orthorhombic W2MoO9 [Cmmm], under biaxial strain of +3% in the (010) plane
functional: DFT-PBEsol
unit cell dimension a: 7.615 Å
cell length b: 12.65 Å
unit-cell edge length c: 3.910 Å
mass per unit volume: 5.356 g/cc
nearest-neighbor distance averaged over all atoms: 1.921 Å
shortest W–neighbor distance in the first coordination shell: 1.899 Å

W3MoO8 [P-6m2]
functional: rVV10
C33: 67.79 GPa
C44: 11.93 GPa